DFT results

| compound | space group | case | measured | functional | remark | E_surf [J/m²] |
|---|---|---|---|---|---|---|
| GaTaO4 | C2/m, No. 12 | (001) surface, 19.1 Å slab | - | PET-MAD-S 1.6+D3(BJ) (machine-learned potential) | - | 0.7 |
| InNiSb | F-43m | (110) surface, 10.9 Å film | - | DFT (LDA) | - | 0.9 |
| HC2N3 | Cmc21, No. 36 | (110) surface, 11.6 Å slab | - | optB86b-vdW | doubtful: it includes the strain energy of another functional's geometry | 0.6 |
| CuAuSn | F-43m, No. 216 | (110) surface, 10.7 Å slab | - | HSEsol | doubtful: it includes the strain energy of another functional's geometry | 0.9 |
| rhombohedral BaBiO3 | - | (11-20) surface, 12.4 Å slab | - | DFT-PBEsol | - | 0.6 |
| NiSi | P4/mmm, No. 123 | (110) surface, 9.2 Å slab | - | DFT-r2SCAN | - | 1.1 |
| Ti5Mo | P-1 | (001) surface, 6.6 Å film | - | DFT-r2SCAN | - | 2.0 |
| KHBr2 | P63/mmc, No. 194 | (11-20) surface, 7.7 Å slab | - | DFT-PBEsol | - | 0.1 |
| Na2SrCoO4 | I-4, No. 82 | (100) surface, 8.5 Å slab | - | DFT-HSE06 | - | 0.8 |
| MgCd2O3 | Cc | (010) surface, 5.2 Å film | - | r2SCAN+rVV10 | - | 1.3 |
| Pb2CdS3 | Imm2, No. 44 | (100) surface, 6.3 Å slab | - | DFT (LDA) | doubtful: it includes the strain energy of another functional's geometry | 0.8 |
| CsHS2O7 | P-1, No. 2 | (001) surface, 8.6 Å slab | - | SevenNet-0+D3(BJ) (machine-learned potential) | - | 0.2 |
| Pb3SnS3Se | R3m | (11-20) surface, 10.4 Å film | - | PET-OMAD-S (machine-learned potential) | doubtful: the cell's symmetry or starting geometry may have kept it from a lower structure | 0.5 |
| Sc6PtSe2 | P-62m, No. 189 | (10-10) surface, 12.9 Å slab | - | optB88-vdW | doubtful: it includes the strain energy of another functional's geometry | 0.9 |
| CdSnZnO3 | P21/m, No. 11 | (010) surface, 6.6 Å slab | - | r2SCAN+D3(BJ) | - | 0.8 |
| ordered Hg0.4Zn0.6Se0.2Te0.8 | R3m, No. 160 | (11-20) surface, 6.5 Å slab | - | HISS | doubtful: it includes the strain energy of another functional's geometry | 0.3 |
| V | Pm-3n, No. 223 | (001) surface, 11.2 Å slab | V (bcc, Im-3m): mean surface energy = 2.5 J/m² | MS-PBEl | doubtful: it includes the strain energy of another functional's geometry | 2.8 |
| GdCuCd | P-62m, No. 189 | (10-10) surface, 19.2 Å slab | - | DFT-r2SCAN | - | 1.3 |
| GeO2 | C2/m, No. 12 | (110) surface, 11.3 Å slab | - | rigid-ion Morse (force field) | - | 2.2 |
| Y5GeTe4 | I4/m, No. 87 | (001) surface, 12.0 Å slab | - | r2SCAN+rVV10 | - | 0.6 |
| Sr2Pd | I4/mcm, No. 140 | (100) surface, 11.1 Å slab | - | DFT-r2SCAN | - | 0.3 |
| Ti6CBi2 | I4/mmm, No. 139 | (101) surface, 19.4 Å slab | - | DFT-r2SCAN | doubtful: it includes the strain energy of another functional's geometry | 1.2 |
| Ti4CrN5 | I4/mmm | (110) surface, 8.4 Å film | - | DFT (LDA) | not the ground state; doubtful: it includes the strain energy of another functional's geometry | 1.5 |
| InGaAl3Sb5 | Cm | (010) surface, 8.8 Å film | - | DFT-r2SCAN | - | 0.6 |